Calculated properties

Compound, System, Theory, Remark, QCC C_Q for Zn-67 [MHz]
low-density non-crystalline InGaZnO₄ (mass density 5.53 g/cm³), "Zn atom (bonded to 4 O; 3.84 Å from the defect) at an O vacancy holding one H (charge +1; as H on metal; the missing O was bonded to 2 In and 1 Ga; nearest metals In at 2.1 Å, In at 2.2 Å, Ga at 2.9 Å, Zn at 3.8 Å and Zn at 4.1 Å)", HSE06 on r2SCAN geometries, such values missed their lab check; a learned potential made the glass, -8.8
In-Zn-O in the amorphous phase (In:Zn at. ratio 1:2), "Zn atom (bonded to 4 O; 3.98 Å from the defect) at an O vacancy holding two H (charge +2; as one H on metal and a hydroxyl; the missing O was bonded to 2 In and 2 Zn; nearest metals Zn at 2.0 Å, In at 2.1 Å, In at 2.6 Å, Zn at 3.0 Å and Zn at 3.0 Å)", HSE06 on r2SCAN geometries, such values missed their lab check; a learned potential made the glass, 25.7